compound; space group; system; method; remark; result
TiPdNiSn; F-43m; (110) surface, 4.4 Å film; HSE06; doubtful: it includes the strain energy of another functional's geometry; γ_surf 1.4 J m-2
Co₅Pd; P3̄m1, trigonal; -; PBEsol; -; "D(E) averaged from about 0.4 eV below to about 0.4 eV above EF 0.980 states/eV per atom; spin polarization ratio near the Fermi energy -49.74 %; highest spin moment of any atom 1.801 μB"
CrZn6; I4/mmm; Au substituting for Zn (site 1 of 2), 1 in 24; r²SCAN+rVV10; -; "D(E) averaged from about 0.4 eV below to about 0.4 eV above EF 0.352 states/eV per atom; spin polarization ratio near the Fermi energy -1.98 %; net μ_spin per cell 0.544 μB; highest spin moment of any atom 3.115 μB"
ordered Hf₀.₅Zr₀.₅Ge; R3̄m, rhombohedral; neutral Zr vacancy defect (Vac_Zr), 28-atom cell; vdW-DF3-opt1; -; D(E) averaged from about 0.4 eV below to about 0.4 eV above EF 0.369 states/eV per atom
Cs₂Mn₃Te₄; Ibam, orthorhombic; Te-site Bi (Bi_Te), 1 in 16; MS-PBEl; "not the ground state; doubtful: it includes the strain energy of another functional's geometry"; ΔE_sub 2.0 eV
NbCuSe₂; P6₃mc, hexagonal; neutral H at an interstitial site (Hᵢ), 32-atom cell; optB88-vdW; -; D(E) averaged from about 0.4 eV below to about 0.4 eV above EF 0.266 states/eV per atom
Hf₄PtPd; P4/mmm, tetragonal; -; r2SCAN; -; ΔHf -0.7 eV atom⁻¹
Ti₆MoCo₅; Cmmm, orthorhombic; -; r²SCAN+rVV10; -; ΔHf -0.3 eV atom⁻¹
Pd₂Ni(100) slab; I4/mmm, tetragonal; 4.1 Å film; r2SCAN; -; "average nearest-neighbor distance 2.454 angstrom; film thickness t from the outermost nuclear positions 2.758 angstrom; shortest interatomic distance 2.224 angstrom"
Hf2NiCu3Ga2; P3m1; (11-20) surface, 6.2 Å film; PBEsol; -; work function φ 4.8 eV
Nb₈Au; I4/mmm, tetragonal; -; MS1; -; D(E) averaged from about 0.2 eV below to about 0.2 eV above EF 0.858 states/eV per atom
Mg₃WRh₄(100) slab; I4/mmm, tetragonal; 6.5 Å film; HSE06; -; computed bandgap energy 0.0 eV
Sc₅InN₆; P2/m, monoclinic; Sc-site Sn (Sn_Sc) (site 3 of 3), 1 in 10; PET-OMat-S (machine-learned potential); -; ΔE_sub 5.2 eV
CaZnAl; Imm2; -; SevenNet-l3i5 (machine-learned potential); without LO-TO splitting; maximum zone-center phonon frequency (no LO-TO splitting) 239 cm⁻¹
RbLiPdF₆; P312, trigonal; neutral H at an interstitial site (Hᵢ), 27-atom cell; PBEsol+SOC; -; "net μ_spin per cell 0.995 μB; highest spin moment of any atom 0.640 μB; maximum absolute local orbital moment 0.118 μB"
SrPbGe; Pnma, orthorhombic; -; MACE-MPA-0 (machine-learned potential); -; "Voigt–Reuss–Hill shear modulus 10.29 GPa; E_VRH 28.17 GPa; highest zone-center phonon frequency of the computed cell 119.0 cm⁻¹; Poisson's ratio (Hill) 0.369; isotropic aggregate VP 2.699 km s⁻¹; speed of sound (shear waves, polycrystal) 1.230 km s⁻¹"